Simulation summary

According to r2SCAN+rVV10, a free-standing (010) film of 6 cation layers cut from polar orthorhombic (Pca21) Hf0.5Zr0.5O2 (polar axis c, Hf and Zr in alternate planes, with 2 HF taken up on each face per 27 Å² cell) (remark: not checked against measurements; sensitive to the arrangement of H) has a magnitude of the difference between its faces' vacuum levels of 0.00 eV and a change in ionisation energy from the bare film (from the bulk band edge, mean of both faces) of 0.21 eV.
At the r2SCAN+rVV10 level, an isolated slab with 8 metal-atom layers built from bulk P21/c ZrO2 in the (011) orientation (H2O uptake: 2 per 38 Å² per face) (remark: not checked against measurements; sensitive to the arrangement of H) shows a magnitude of the difference between its faces' vacuum levels of 0.01 eV and a change in ionisation energy from the bare film (from the bulk band edge, mean of both faces) of 0.44 eV.
According to r2SCAN+rVV10, a free-standing (110) film of 8 cation layers cut from monoclinic (P21/c) HfO2 (with 1 × (O replaced by NH) on each face per 38 Å² cell) (remark: not checked against measurements; sensitive to the arrangement of H) has a magnitude of the difference between its faces' vacuum levels of 0.00 eV and a change in ionisation energy from the bare film (from the bulk band edge, mean of both faces) of -0.28 eV.
At the r2SCAN+rVV10 level, a free-standing (110)-oriented anatase TiO2 film (I41/amd, 12 cation layers thick) (H2O uptake: 1 per 25 Å² per face) (remark: not checked against measurements; sensitive to the arrangement of H) shows a magnitude of the difference between its faces' vacuum levels of 0.00 eV and a change in ionisation energy from the bare film (from the bulk band edge, mean of both faces) of 0.58 eV.